When the elementary step CH3OH* + Cl* → CH3O* + HCl* on Mo(111) is calculated with harmonic transition-state theory on r²SCAN+rVV10//rev-vdW-DF2 (remark: the same calculation in rev-vdW-DF2 missed its lab check on barriers; freeing the products takes more than this barrier; a lower minimum lies just before the saddle; no saddle was found on the path; a reactant or product has no intact minimum), the log10 of the forward rate constant in site⁻¹ s⁻¹ at 200 °C and unit coverages is -1.1, the log10 of the forward rate constant in site⁻¹ s⁻¹ at 300 °C and unit coverages is 1.7 and the log10 of the forward rate constant in site⁻¹ s⁻¹ at 400 °C and unit coverages is 3.6.
We ran harmonic transition-state theory on RPBE//rev-vdW-DF2 on CHC(ads) → CH(ads) + C(ads) on Ru(10-15) and found that its base-10 logarithm of the forward reaction rate constant in s⁻¹ at 200 °C is -0.9, its base-10 logarithm of the forward reaction rate constant in s⁻¹ at 300 °C is 1.5, its base-10 logarithm of the forward reaction rate constant in s⁻¹ at 400 °C is 3.2 and its lg(k_rev/s⁻¹) at 300 °C, site-normalised, unit coverages is 3.0.
When cyclo[CCH(O)CH2CH2CCHCH2CH2]* + O* → cyclo[CCH(O)CH2CH2CCHCH2CH]* + OH* on Rh(111) is calculated with harmonic transition-state theory on RPBE//rev-vdW-DF2 (remark: only an estimate, as no saddle converged), the log10 of the forward rate constant in site⁻¹ s⁻¹ at 200 °C and unit coverages is 2.5, the log10 of the forward rate constant in site⁻¹ s⁻¹ at 300 °C and unit coverages is 4.4, the log10 of the forward rate constant in site⁻¹ s⁻¹ at 400 °C and unit coverages is 5.7 and the lg(k_rev/s⁻¹) at 300 °C, site-normalised, unit coverages is 3.5.